## gaseous CoOI2, name: diiodooxocobalt
r2SCAN-D4//ωB97X-D3(BJ) results
remark: not checked against measurements; a ground state's spin is unsure; an electronic state is unsure; this method's vertical and adiabatic electronic energies are in an impossible order, so at least one is poor
adiabatic electron affinity EA_ad: 4.46 eV

## ferroelectric LiTaO3 (space group R3c), Zr on Ta's site
r2SCAN with HSE06 band edges results
remark: less sure for a partly filled d or f shell; the host's gap is unsure; this method missed its lab check
(+3/-1) charge transition level above the VBM: 1.06 eV
(+3/-1) charge transition level below the CBM: 4.38 eV

## intermetallic Lu2Au2In (space group P4/mbm)
TASK results
remark: not checked against measurements; the lattice has imaginary phonons at 295 K in one or more functionals
ρλ along the a axis at constant λ: 24.2 ×10⁻¹⁶ Ω m²
ρλ along the c axis at constant λ: 8.73 ×10⁻¹⁶ Ω m²
(ρ₀λ)_avg, average over transport directions, constant mean free path: 15.2 ×10⁻¹⁶ Ω m²

## cubic GaSb, O_Sb defect, charge +1, C3v symmetry, local vibrational mode: the 3rd highest of 3, in a phonon gap
r²SCAN results
remark: its lab check passed, but had no case like this
isotopic shift in harmonic frequency when the defect's ¹⁶O is replaced by ¹⁸O: -1.5 1/cm

## gas-phase formation of Ga(CH3)2Br and CH4 from Ga(CH3)3 and HBr by protonolysis
ωB97X-D3(BJ) results
length of the reacting Ga–C bond in the first reactant: 1.97 angstrom
MBO of the reacting Ga–C bond in reactant 1: 1.03
Hirshfeld partial charge on the Ga atom of the first reactant: 0.52 e
H–Br interatomic distance for the bond undergoing reaction in the second reactant: 1.42 angstrom
Mayer bond order (MBO) of the reactive H–Br bond in the second reactant: 0.99

## galena (PbS), Na_Pb defect
DD-RSH-CAM + a hydrogenic model with r2SCAN's band mass results
remark: spin-orbit coupling matters here, and is left out; this method missed its lab check
(0/-1) charge transition level above the VBM: 0.00 eV
(0/-1) charge transition level below the CBM: 0.59 eV

## β-Si3N4(0001) with 6.0 NH2 and 6.0 NH per nm², band of the rock of NH2 bonded to Si (mixed with the antisymmetric Si-N stretch of NH bonded to two Si; 4 modes per cell) at the reacting site before the step N-H* + HfCl4 → N-HfCl3* + HCl, 1.5 nm² cell
r2SCAN+rVV10 results
remark: such values missed their lab check in r2SCAN+rVV10; less sure, as it couples to atoms that were held
harmonic wave number of the lowest-energy mode in the band: 871 1/cm
max. harmonic freq. in the band: 899 1/cm

## monoclinic ZrO2 (space group P2_1/c), H_i-Ta_Zr pair, charge -1, spin 1/2, about C1 symmetry, nucleus: Ta with 1 H at 1.81 Å and 7 O at 2.07 to 2.32 Å, part of the defect and with the most spin
HSE results
atomic spin population (Voronoi partitioning): 0.683 electrons
net s-electron spin within the atom's projector augmented-wave sphere: 0.077 electrons
spin-up minus spin-down p occupation in the atom's PAW sphere: 0.001 electrons
integrated d spin density inside the atomic PAW sphere: 0.681 electrons
f-electron spin density integrated over the atomic PAW sphere: 0.001 electrons

## intermetallic Al3Ir (space group P6_3/mmc), free-standing wire, 1.6 nm across and running along [2-1-10],, modeled as a periodic Al42Ir14 cell of 56 atoms
PBEsol on rescaled r2SCAN geometries results
remark: this method missed its lab check on elements' work functions; partly reconstructed from the ideal cut
work function Φ: 4.12 eV

## 4H-SiC, Re_Si defect, 4H phase, 1×10²⁰ defects/cm³ on Si h sites, +1 charge state, spin moment 2 μB each, excluding scattering by free carriers
r2SCAN + T-matrix and Boltzmann transport results
remark: this method missed its lab check on dopants that give free carriers; the defect's scattering is probably a little low; leaves out scattering by the defect's spin or reorientation
mean phonon relaxation rate due to defect scattering at 2 THz: 4.4 ns⁻¹
mean phonon relaxation rate due to defect scattering at 3 THz: 87 ns⁻¹
mean phonon relaxation rate due to defect scattering at 4 THz: 840 ns⁻¹
mean phonon relaxation rate due to defect scattering at 6 THz: 93 ns⁻¹
mean phonon relaxation rate due to defect scattering at 8 THz: 68 ns⁻¹
mean phonon relaxation rate due to defect scattering at 12 THz: 81 ns⁻¹

## cubic BN, magnesium–vacancy pair moving on the boron sublattice, path: the lowest for long-range travel, charge -4
HSE results
remark: the pair may not be bound; not checked against measurements
lowest principal value of the migration dipole tensor, P_saddle − ⟨P_ground⟩ with the ground state averaged over its orientations (positive when it dilates the lattice): -10.6 eV
intermediate principal value of the saddle-point elastic dipole tensor relative to the orientation-averaged ground state (positive = expansive): -3.2 eV
maximum eigenvalue of the elastic dipole difference P_saddle − ⟨Pgs⟩, with ⟨ ⟩ the average over orientations (positive = expansive): 17.6 eV

## monoclinic HfO2 (space group P2_1/c), H_i-Va_O pair, oxygen site having 3 hafnium neighbours, mean distance 2.08 Å, excess of spin-up over spin-down worth 0 μB at charge +1 and 1 μB at charge 0
HSE results
remark: one charge is never the lowest (negative U); from an extrapolated curve; such values missed their lab check
relaxation energy in charge state 0, from the equilibrium geometry of charge state +1: 0.76 eV
dimensionless Huang–Rhys coupling constant S for the defect relaxing in charge state 0 from its charge +1 geometry: 20

## amorphous Ga-Zn oxide (Ga:Zn = 5:1), Zn atom (neighbours O at 1.91, 1.96, 2.02 and 2.05 Å; nearest metal Ga at 2.72 Å), defect-free, quenched sample 6
LAK ΔSCF on r2SCAN geometries results
remark: not checked against measurements; a learned potential made the glass
Zn 2p core-level binding energy shift relative to the Zn average in the defect-free film: 0.01 eV

## the reaction RhCl3* → RhCl2* + Cl* on Al/Rh-terminated RhAl(110) precovered with 15.8 Rh per nm², 1.01 nm² cell
optB88-vdW//rev-vdW-DF2 results
remark: the same calculation in rev-vdW-DF2 missed its lab check on clean surfaces' barriers; the surface itself rearranges; the clean surface's value is doubtful
transition-state destabilization relative to the clean surface, both energies referenced to the gas (positive = less stable): -0.53 eV

## clean Ge(001)-2×1, reaction GeH3SiH3(g) → GeH3* + SiH3* (dissociative adsorption; the two halves go to facing atoms of two dimer rows) at whichever two nearby dimer atoms give the lowest path (bare Ge and bare Ge), 2.56 nm² cell
transition-state theory on r2SCAN+rVV10 results
remark: this method missed its lab check on barriers
log10 r (r in s⁻¹ per free site), from the gas phase at 1 Torr and 300 °C: 1.1
log10 r (r in s⁻¹ per free site), from the gas phase at 1 Torr and 400 °C: 1.1
log10 r (r in s⁻¹ per free site), from the gas phase at 1 Torr and 500 °C: 1.2
log10 of the rate constant in s⁻¹ from the adsorbed state at 300 °C: 7.4
log10 of the rate constant in s⁻¹ from the adsorbed state at 400 °C: 8.1
log10 of the rate constant in s⁻¹ from the adsorbed state at 500 °C: 8.6

## ordered Mg0.5Zn0.5Se (space group P-4m2), Mo_i defect, ordered alloy, under the most favorable growth conditions for the defect, Δμ_Mo = 0 eV relative to the elemental phase
r2SCAN+rVV10 with HSE06 band edges results
remark: a lower state may be missing; an unsure finite-size correction; not checked against measurements
E_f(q = +4, EF = E_VBM): 0.62 eV
E_f(q = +3, EF = E_VBM): 0.01 eV

## bare Pt(111) surface, O atom (in OH; bonded to H, and to 2 Pt of the surface; donating an H bond to O) of reacted H2O2 (split into 2 × OH (on Pt)), surface concentration Γ = 0.94 nm⁻²
r2SCAN ΔSCF on r2SCAN+rVV10 geometries results
remark: not checked against measurements; other products may be lower
O 1s CLS (ref. O bonded to H and O in gaseous H2O2, work function of the adsorbate-free surface added): -5.27 eV
initial-state part of the O 1s shift (relative to O bonded to H and O in gaseous H2O2, after adding the adsorbate-free surface's work function): 0.11 eV
final-state (screening) part of the O 1s shift (relative to O bonded to H and O in gaseous H2O2, after adding the adsorbate-free surface's work function): -5.38 eV

## wurtzite AlN (space group P63mc), Zr on Al's site next to a vacancy of N, charge +1, spin 1/2, about Cs symmetry, nucleus: N with 4 Al at 1.88 to 1.89 Å, 3.7 Å from the atom with the most spin, mean of 2 alike
PBEsol on HSE06 geometries results
a_iso(¹⁴N): 8.37 MHz
¹⁴N anisotropic hyperfine constant b (A∥ = a + 2b): 1.42 MHz
¹⁴N nuclear quadrupole coupling constant: 0.21 MHz
atomic spin population (Voronoi partitioning): 0.031 electrons

## rock-salt MgO, H_i defect, total spin moment of 1 μB in the 0 charge state and 0 μB in the -1 charge state
r²SCAN results
remark: one charge is never the lowest (negative U); such barriers missed their lab check, and real ones can be far lower
electron capture barrier Eb (classical, CCD, initial charge state q = 0): 0.01 eV
ΔEb for e⁻ capture (Marcus), initial charge state 0: 0.02 eV
classical hole capture barrier at charge -1 from the configuration coordinate diagram: 0.68 eV
Marcus barrier for hole capture in charge state -1: 0.39 eV

## reaction Pt(CH2CHCH2)2* → Pt(CH2CHCH2)* + CH2CHCH2* on Si-terminated PtSi(011) (axes b < a < c) precovered with 15.8 Si per nm², lateral cell area: 1.58 nm²
rev-vdW-DF2 results
remark: this method missed its lab check on clean surfaces' barriers; the barrier may be far too high, as the path may not begin at the reactant's lowest pose; the surface itself rearranges; the search may have missed a lower arrangement of the layer
transition-state energy relative to the gas-phase reactant: -2.27 eV

## wurtzite ZnO, migration of the platinum interstitial, path: the lowest for long-range travel within one plane, charge +1
HSE results
remark: not checked against measurements
migration energy barrier: 0.61 eV

## reaction Ru(tmm)(CO)3* → Ru(CH2C(CH)CH2)(CO)3* + H* on Ru(10-15) precovered with 8.9 NH per nm², 1.69 nm² cell, tmm: trimethylenemethane
RPBE//rev-vdW-DF2 results
transition-state energy relative to the gas-phase reactant: 2.47 eV
transition-state destabilization relative to the clean surface, both energies referenced to the gas (positive = less stable): 3.86 eV

## amorphous SiO2 with 4.1 OH per nm², etch step (*O)Si(OH)3 + H2O(g) + H2O(g) → *OH + H2O(g) + Si(OH)4(g) (H2O breaking the last Si-O back bond, with a second H2O as the proton's relay; once the site has reacted with 2 H2O), at the Si that starts bonded to O at 1.62, O at 1.63, O at 1.63 and O at 1.63 Å, whose 1.63 Å bond breaks, 1.45 nm² cell
r2SCAN+rVV10 results
remark: one patch of a glass that a learned potential made; one site of one small amorphous model; the surface is metastable, as it has a lower form
zero-point vibrational energy (ZPVE) correction to the coadsorption energy of the two unreacted molecules: 0.22 eV
zero-point energy correction to the reaction energy from separated reactants to separated products: 0.00 eV

## reaction Mo((CH3)3CNH)((CH3)3CN)N* + H* → Mo((CH3)3CN)N* + (CH3)3CNH2* on Mo/N-terminated β-Mo2N(001)
harmonic transition-state theory on optB88-vdW//rev-vdW-DF2 results
remark: the same calculation in rev-vdW-DF2 missed its lab check on barriers; the program warned about an electronic state; the barrier may be far too high, as the path may not begin at the reactant's lowest pose; only an estimate, as no saddle converged
log10 of the reverse rate coefficient in s⁻¹ per surface site at 300 °C, for unit coverages of the reacting species: 6.0

## hydroxyl-terminated hexagonal La2O3(0001) with a surface OH density of 10.0 nm⁻², F atom (in ClF, which has no bond to the surface; bonded to Cl) of reacted ClF3 (split into ClF2 (on La) and F (on La)), surface concentration Γ = 0.83 nm⁻²
r2SCAN on r2SCAN+rVV10 geometries results
remark: one of several forms of this termination; the surface is metastable, as it has a lower form; other products may be lower
F Bader charge (ground state): -0.50 e

## amorphous In2O3, In atom (bonded to 5 O at 2.10 to 2.21 Å), defect-free, quenched sample 7
r2SCAN with semicore states results
remark: such values missed their lab check, which had only other elements; a learned potential made the glass
¹¹⁵In nuclear quadrupole coupling constant (C_Q): -169 MHz

## bare Rh(111) surface, intact adsorbed SiH2, surface concentration Γ = 1.01 nm⁻²
r2SCAN on r2SCAN+rVV10 geometries results
remark: partly dissociated, with a bond stretched by over 18%; at best metastable, as a reacted form is lower
Φ_(surface+adsorbate): 5.04 eV

## NH3-assisted Si-O hydrolysis step in aqueous etching of SiO2 (modeled by the Si(OSiH3)3-OH cluster), associative attack at 1 molar etchant, with 3 more water molecules included explicitly
r2SCAN-D4/SMD//B3LYP-D4 results
remark: this method missed its lab check
Gibbs energy of activation at 25 °C taken as the largest increase from the reactants or any preceding minimum: 57.7 kJ/mol
log10 of the per-bond transition state theory rate in s⁻¹ at 25 °C in 1 M etchant: 2.7

## Cl-substituted rutile GeO2(110) (initially bare, 0.9 O/nm² replaced, 2 Cl per O), A = 1.07 nm² per surface cell
r2SCAN+rVV10 results
remark: sensitive to the slab's thickness
Ev of the slab's upper half relative to E_vac: -8.01 eV
LUMO energy of the top half of the slab with respect to the vacuum level: -5.94 eV

## hydroxylated β-Ga2O3(010), with 5.8 terminal OH and 5.8 bridging OH per nm², reaction O-H* + ZrCp(NMe2)3 → O-Zr(C5H5)(NMe2)2* + HNMe2 (first ligand exchange), 1.37 nm² cell
rev-vdW-DF2//r2SCAN+rVV10 results
remark: not checked against measurements
adsorption energy before reaction (negative if bound): -1.10 eV
reaction energy ΔE, separated reactants → separated products: -1.28 eV
ΔE_rxn from the separated reactants to the separated products, at the most favourable site found: -1.57 eV
reaction energy to the adsorbed product state, referenced to the separated reactants, before desorption: -1.46 eV
desorption energy E_des (gaseous product): 0.18 eV

## aqueous oxidation of the Si-Sb bond of Si(OH)3-SbH2 (a cluster model of antimony-doped silicon) by peracetic acid, 3 additional explicit water molecules, 1 M etchant, single-step oxidation
ωB97M-V/SMD//B3LYP-D4 results
remark: this method missed its lab check
Gibbs free energy of the reactant complex relative to the separated reactants at 25 °C: 21.5 kJ/mol
relative Gibbs energy of the TS referenced to separated reactants (Si-O forms, Sb-O forms, Si-Sb breaks, O-O breaks, H transfers, 25 °C): 74.1 kJ/mol
ΔG(separated reactants → product complex) at 25 °C: -425.7 kJ/mol

## the reaction CH4* → CH3* + H* on Al/Cu-terminated η2-CuAl(001) (axes b < c < a)
harmonic transition-state theory on r2SCAN+rVV10//rev-vdW-DF2 results
remark: the same calculation in rev-vdW-DF2 missed its lab check on barriers
decadic logarithm of the forward rate coefficient in s⁻¹ at 200 °C: -3.5
decadic logarithm of the forward rate coefficient in s⁻¹ at 300 °C: -1.1
decadic logarithm of the forward rate coefficient in s⁻¹ at 400 °C: 0.6
log10 of the reverse rate coefficient in s⁻¹ per surface site at 300 °C, for unit coverages of the reacting species: 0.2
log10 of the reactive sticking coefficient at 300 °C: -12.2